Calculated properties

According to a collision-limit estimate on ωB97M-V//PBE0-D3(BJ), the gas-phase reaction NbF4 → NbF3 + F (remark: not checked against measurements; a ground state's spin is unsure) has a log10 of an upper bound on the high-pressure rate constant in s⁻¹ at 200 °C of -43.5, a log10 of an upper bound on the high-pressure rate constant in s⁻¹ at 300 °C of -32.9 and a log10 of an upper bound on the high-pressure rate constant in s⁻¹ at 400 °C of -25.4.
According to r²SCAN with HSE06 band edges, a Cl-for-O substitution in zircon-type hafnium silicate (remark: the host's gap may be too narrow; the carriers probably lie mostly on the host's atoms; this method missed its lab check) has a (+/-) level relative to the valence band maximum of 5.04 eV and a (+/-) level's depth below the conduction band minimum of 2.20 eV.
According to harmonic transition-state theory on optB88-vdW//rev-vdW-DF2, the conversion of adsorbed cyclo[CCCHCHCH] into adsorbed CHCHCHCC on the Si-terminated (011) face of PtSi (axis order b < a < c) (remark: the same calculation in rev-vdW-DF2 missed its lab check on barriers) has a base-10 logarithm of the forward reaction rate constant in s⁻¹ at 200 °C of -12.6, a base-10 logarithm of the forward reaction rate constant in s⁻¹ at 300 °C of -8.1 and a base-10 logarithm of the forward reaction rate constant in s⁻¹ at 400 °C of -4.9.
At the rev-vdW-DF2 level, Mo_6 on clean α-Al2O3(0001) (lowest-energy structure found, unreacted with the surface) (remark: the same calculation in r2SCAN+rVV10 missed its lab check) shows a binding energy per atom relative to isolated adatoms (positive = bound) of 2.95 eV, an E_form per atom (vs. bulk metal) of 2.23 eV, a binding energy per atom relative to free atoms (positive = bound) of 4.53 eV, an energy to split into supported clusters of 4 and 2 atoms of 3.57 eV and an energy to split into supported clusters of 3 and 3 atoms of 3.30 eV.
According to r²SCAN, a P-for-Hf substitution in monoclinic hafnia (q = -1, P displaced from the lattice site after relaxation) has a minimum principal value of the onsite force-constant tensor Φ_ii of the phosphorus atom of 22.4 eV/Å², a P self-force constant in the principal direction of intermediate stiffness of 28.0 eV/Å² and a P self-force constant along the stiffest principal axis of 31.0 eV/Å².
At the B3LYP-D4/C-PCM level, the third intermediate in the aqueous cleavage of the Si-N bond of Si(NH2)2F-NHSiH3 (a cluster model of silicon nitride) by HF with HCl (3 further explicit waters, etchant at 1 mol/L, its parts already together, associative path; at this point: adduct) shows a length of the Si–N bond to the leaving group of 1.948 Å, a d(Si–O) of the new bond of 1.856 Å and a ∠(new bond, bond to LG) of 88 °.
According to r²SCAN+rVV10, the band of the in-plane vibration of H bonded to three Cu (the higher in wavenumber of 2 such; one mode per cell) at the reacting site after the step aniline → NHPh* + H* (aniline dissociates at a bond to H) on bare Cu(111) surface (lateral cell size 0.9 nm²) (remark: not checked against measurements; the product may have lower forms) has an integrated IR absorption intensity per cell, polarised along the surface normal of 0.6 km/mol.
At the HSE06 level, the P21/c polymorph of HfO2 with an overall cation-site Y occupancy of 6.25%, a compensating O-site vacancy fraction of 1.56% and the dopants ordered to fill contiguous cation planes one at a time, perpendicular to the polar polymorph's c axis (no external stress, supercell composition Hf30Y2O63) shows a mean static dielectric constant at fixed strain of 16.8, a lowest principal clamped static permittivity ε^S of 14.5, an intermediate principal low-frequency dielectric constant at constant strain, ionic plus electronic of 17.1 and a maximum principal value of the clamped static dielectric tensor (constant strain) of 18.7.
At the rev-vdW-DF2 level, SiMe3F adsorbed on bare CoSi2(111), ending in a Si-Co-Si trilayer (coverage 0.91 per nm², intact) (remark: not checked against measurements) shows a binding energy to the surface (negative if bound) of -0.34 eV.
At the r²SCAN level, a self-supporting film (orientation (110), thickness 0.63 nm) of rhodium aluminide (RhAl) in Pm-3m (3 layers of atoms, upper face decorated with ordered oxygen adatoms at an areal density of 8 nm⁻²) (remark: this method missed its lab check on elements' work functions) shows a mean work function φ (upper and lower surfaces) of 5.37 eV.
According to optB88-vdW//PBE0-D3(BJ), the gas-phase reaction SiH2Cl2 → SiHCl2 + H (remark: not checked against measurements) has a molar enthalpy of reaction at 298 K of 367.7 kJ/mol.
At the ωB97M-V//ωB97X-D3(BJ) level, the gas-phase ion-pair formation e⁻ + SbS → Sb⁺ + S⁻ + e⁻ (remark: not checked against measurements; an atom's spin-orbit lowering may be too small) shows a 0 K thermochemical limit for the reaction of 10.06 eV.
According to DD-r²SCAN, the complex formed by H at an interstitial site and a Ti-for-Hf substitution in ordered Hf0.5Zr0.5O2 in Pc (ordered alloy, lowest-energy configuration for each charge state) (remark: not checked against measurements) has a lowest diagonal component of the elastic dipole tensor in its principal axes, for charge state +1 and a Fermi level at the valence band edge (positive if it swells the crystal) of -8.9 eV, a second-largest principal value of the elastic dipole tensor P_ij at q = +1 with the Fermi level at the valence band edge (positive sign for expansion) of -5.0 eV and a largest principal value of the elastic dipole tensor in charge state +1 with the Fermi level at the VBM (positive for lattice expansion) of -2.0 eV.
According to a collision-limit estimate on PBE0-D3(BJ), the gas-phase reaction YCp2Br → YCp2 + Br (remark: not checked against measurements) has a log10 of an upper bound on the high-pressure rate constant in s⁻¹ at 200 °C of -34.1, a log10 of an upper bound on the high-pressure rate constant in s⁻¹ at 300 °C of -25.0 and a log10 of an upper bound on the high-pressure rate constant in s⁻¹ at 400 °C of -18.6.
At the ωB97M-V/SMD//B3LYP-D4 level, the aqueous cleavage of the Ge-Si bond of Ge(GeH3)(SiH3)(OH)-SiH3 (a cluster model of SiGe) by HF2⁻ (3 further explicit waters, etchant at 1 mol/L, direct path with no adduct) (remark: this method missed its lab check) shows an electronic energy ΔE of the prereaction complex referenced to the free reactants of -36.3 kJ/mol, an electronic energy of the reaction intermediate (bond broken, new group bound to the centre) relative to the isolated reactants of 79.5 kJ/mol, an electronic energy of TS2 (3 H transfers) relative to the separated reactants of 98.6 kJ/mol and an electronic energy of the post-reactive complex measured from the reactants at infinite separation of -66.1 kJ/mol.
According to HSE06, sulfur adatom on free-standing monolayer hexagonal BN (remark: such sites, shapes and spins missed their lab check) has a total magnetic moment (spin only) in charge state -1 of 1 μB, a d(S–B) to the nearest neighbour at q = -1 of 2.02 Å and a Q_B(S) at q = -1 of -0.70 e.